formula & space group & case & theory & remark & result \\
\hline
Fe$_2$Pd$_7$ & Fmmm & - & rVV10 & - & calculated band gap 0.0 eV \\
Li2RaSiS4 & I-42m & - & r2SCAN+D3(BJ) & - & energy of formation -1.6 eV per atom \\
W$_3$In & Pm$\bar{3}$n & - & LDA & - & density of states within about 0.2 eV of the Fermi level 0.426 states/eV per atom \\
InBiO$_2$ & P6$_3$/mmc & - & r2SCAN+SOC & - & density of states within about 0.2 eV of the Fermi level 0.157 states/eV per atom \\
Pd$_4$AuSn & C2/m & -0.75% strain applied along the [001] axis & SevenNet-0 (machine-learned potential) & without LO-TO splitting & top optical phonon 156 cm⁻¹ \\
In$_4$P$_2$BiSb & P$\bar{4}$m2 & - & r2SCAN & without LO-TO splitting & top optical phonon 292 cm⁻¹ \\
In$_2$ZrF$_6$ & P$\bar{3}$m1 & -3.6% biaxial (0001) strain at constant perpendicular cell length & r2SCANh & - & calculated band gap 4.0 eV \\
MgCu2SiSe4 & Pmn21 & +2.4% uniaxial strain along [010], other dimensions held & PBEsol & - & energy relative to the unstrained cell 3.660 meV/atom; uniaxial stress, positive in tension 2.236 GPa \\
PbCdSe$_2$ & R$\bar{3}$m & -1% strain applied along the [0001] axis & PET-MAD-S 1.6 (machine-learned potential) & - & energy relative to the unstrained cell 0.466 meV/atom; uniaxial stress, positive in tension -0.572 GPa \\
HfZr$_5$Ga$_3$N$_3$ & Cm & - & PET-OMAD-S (machine-learned potential) & - & shear modulus (Hill average) 80.39 GPa; Young's modulus (Hill average) 202.3 GPa; highest zone-centre vibration of the computed cell 538.9 cm⁻¹; energy of mixing from Hf2GaN and Zr2GaN in the R3m structure -0.107 meV/atom; Poisson's ratio (Hill average) 0.259; longitudinal speed of sound in a polycrystal 5.619 km/s \\
Ba2CaSr3F6 & C2/m & - & PBEsol & - & energy of formation -2.9 eV per atom \\
Gd$_3$As$_2$Bi & P$\bar{3}$m1 & - & r2SCAN & - & density of states within about 0.2 eV of the Fermi level 0.151 states/eV per atom; spin polarisation near the Fermi level 28.10 %; shear modulus (Hill average) 44.29 GPa; Young's modulus (Hill average) 109.7 GPa; elastic constant C11 122.9 GPa; elastic constant C12 35.78 GPa \\
Ag$_2$TeF$_6$ & R$\bar{3}$ & - & rVV10 & - & lowest optical phonon at the zone centre (negative if imaginary) -111.8 cm⁻¹ \\
SrIrNi & Imma & - & PBEsol & - & density of states within about 0.2 eV of the Fermi level 0.714 states/eV per atom; shear modulus (Hill average) 53.74 GPa; Young's modulus (Hill average) 141.3 GPa; Poisson's ratio (Hill average) 0.314; longitudinal speed of sound in a polycrystal 4.287 km/s; transverse speed of sound in a polycrystal 2.231 km/s \\
Sc$_3$PS$_2$ & C2/m & - & PET-MAD-S 1.6 (machine-learned potential) & - & volume 18 Å³ per atom \\
MgZr$_4$Ag & P4/mmm & constrained to the MgZr$_4$Cu lattice & LDA (VWN) & - & density of states within about 0.2 eV of the Fermi level 0.987 states/eV per atom \\
Cu$_2$NiSnO$_4$ & P2/m & - & r2SCAN & - & lowest optical phonon at the zone centre (negative if imaginary) 56.75 cm⁻¹ \\
NaLuPo$_2$ & R$\bar{3}$m & +2.4% strain applied along the [11$\bar{2}$0] axis & DD-PBE0 & - & calculated smallest direct gap 1.895 eV \\
CuAsS & P-3m1 & -0.8% biaxial strain in the (10-10) plane & r2SCAN & without LO-TO splitting & top optical phonon 371 cm⁻¹ \\
Ta$_2$NbSi & Ama2 & under biaxial strain of +0.5% in the (010) plane & r2SCAN & - & lattice constant a 5.169 Å; lattice constant b 7.145 Å; lattice constant c 7.216 Å; density 12.03 g/cm³; mean distance to the nearest neighbour 2.605 Å; shortest distance from Nb to its first shell of neighbours 2.499 Å \\
InBSb2 & Pmm2 & - & PBEsol & - & density 6.837 g/cm³; mean distance to the nearest neighbour 2.797 Å; lattice constant a 5.359 Å; lattice constant b 5.394 Å; lattice constant c 3.102 Å; mean distance from the B site to its 6 nearest neighbours 2.902 Å \\
PbGeTe4 & I422 & -0.5% biaxial strain in the (001) plane & MACE-MPA-0 (machine-learned potential) & - & lowest optical phonon at the zone centre (negative if imaginary) -97.03 cm⁻¹ \\
Ge$_3$Sn$_3$C$_2$ & Pmm2 & - & r2SCAN & without LO-TO splitting & top optical phonon 703 cm⁻¹ \\
AcKSe$_2$ & R$\bar{3}$m & -3% biaxial (0001) strain at constant perpendicular cell length & r2SCAN & - & energy relative to the unstrained cell 18.19 meV/atom; mean in-plane stress, positive in tension -2.972 GPa \\